Task: estimate the GGA-PBE result for KMn2F6 (Fm-3m).
Answer: calculated band gap 0.00 eV